Calculated properties

We ran PBEsol on P substituting for Se (site 2 of 4) in Cd3Hg3S2Se4 in P3m1 (1 in 12) (remark: doubtful: the moment doesn't fit the electron count, so bands are partly filled on this k-mesh) and found that its net magnetic moment of the simulation cell (spin only) is 0.556 μ_B and its largest local spin magnetic moment μ_spin is 0.061 μ_B.

We ran PBEsol on a V(Al)^× center (site 1 of 6) in orthorhombic Al6PAs3Sb2 in Pmm2, #25 (simulation box of 24 atoms) (remark: doubtful) and found that its net magnetic moment of the simulation cell (spin only) is 0.236 μ_B and its largest local spin magnetic moment μ_spin is 0.044 μ_B.

We ran PBEsol on a V(B)^× center in α-LiBO2 (simulation box of 32 atoms) and found that its net magnetic moment of the simulation cell (spin only) is 1 μ_B and its largest local spin magnetic moment μ_spin is 0.439 μ_B.

When a V(C)^× center (site 3 of 3) in monoclinic ordered Na0.5Li0.5C in C2, #5 (simulation box of 24 atoms) is calculated with PBE, the net magnetic moment of the simulation cell (spin only) is 2 μ_B.

We ran PBEsol on a V(Sb)^× center (site 1 of 2) in monoclinic ordered Ga0.25Al0.75Sb0.5As0.5 in Pm, #6 (simulation box of 32 atoms) (remark: doubtful: the moment doesn't fit the electron count, so bands are partly filled on this k-mesh) and found that its net magnetic moment of the simulation cell (spin only) is 0.850 μ_B and its largest local spin magnetic moment μ_spin is 0.151 μ_B.

We ran LDA on a neutral Sb vacancy (next to 3 Al and 1 Ga) in GaAl2Sb3 in P3m1 (24-atom cell) (remark: doubtful) and found that its net magnetic moment of the simulation cell (spin only) is 0.004 μ_B and its largest local spin magnetic moment μ_spin is 0.001 μ_B.

We ran LDA on a Sc(i)^× center in half-Heusler ScNiSb (simulation box of 24 atoms) (remark: doubtful) and found that its net magnetic moment of the simulation cell (spin only) is 0.000 μ_B and its largest local spin magnetic moment μ_spin is 0.000 μ_B.

When a N(O) center (site 3 of 3) in monoclinic GeSi2O6 in C2, #5 (x_N = 2.78%) is calculated with AM05, the net magnetic moment of the simulation cell (spin only) is 1 μ_B and the largest local spin magnetic moment μ_spin is 0.745 μ_B.

We ran PBE on Sn substituting for Sb in half-Heusler ZrCoSb in F-43m (1 in 8) (remark: doubtful) and found that its net magnetic moment of the simulation cell (spin only) is 0.322 μ_B and its largest local spin magnetic moment μ_spin is 0.027 μ_B.

We ran PBEsol on a Bi(Si) center in rhombohedral Mg2TiSiO6 in R3, #146 (1 out of 4) and found that its net magnetic moment of the simulation cell (spin only) is 0.999 μ_B and its largest local spin magnetic moment μ_spin is 0.173 μ_B.

We ran r2SCAN on a neutral In vacancy (site 1 of 2) in In2Ga3AlN6 in P3m1 (36-atom cell) and found that its net magnetic moment of the simulation cell (spin only) is 3 μ_B and its largest local spin magnetic moment μ_spin is 0.578 μ_B.

We ran PBE+D3 on a Li(Al)^× center in monoclinic Li3GaAl2O6 (lithium gallium aluminum oxide) in C2/m, #12 (simulation box of 36 atoms) and found that its net magnetic moment of the simulation cell (spin only) is 2 μ_B and its largest local spin magnetic moment μ_spin is 0.254 μ_B.

When C substituting for N (next to 1 In and 5 Sc) in Sc3InN4 in P4/mmm (1 in 16) is calculated with LDA (remark: doubtful: the moment doesn't fit the electron count, so bands are partly filled on this k-mesh), the net magnetic moment of the simulation cell (spin only) is 0.651 μ_B and the largest local spin magnetic moment μ_spin is 0.238 μ_B.

When an As(C) center (site 2 of 6) in trigonal ZrSiC2 in P3m1, #156 (1 out of 24) is calculated with BLYP (remark: doubtful), the net magnetic moment of the simulation cell (spin only) is 0.308 μ_B and the largest local spin magnetic moment μ_spin is 0.022 μ_B.

When a Zn(Tl) center in tetragonal TlSbO2 in P4mm, #99 ((001) biaxial strain ε∥ = -2.25% (ordered-cell indexing), 25% Zn) is calculated with LDA (remark: doubtful: the moment doesn't fit the electron count, so bands are partly filled on this k-mesh), the net magnetic moment of the simulation cell (spin only) is 0.567 μ_B and the largest local spin magnetic moment μ_spin is 0.033 μ_B.

When a V(W)^× center in 2H-WSe2 (simulation box of 24 atoms) is calculated with PBE (remark: doubtful: the moment doesn't fit the electron count, so bands are partly filled on this k-mesh), the net magnetic moment of the simulation cell (spin only) is 0.750 μ_B and the largest local spin magnetic moment μ_spin is 0.104 μ_B.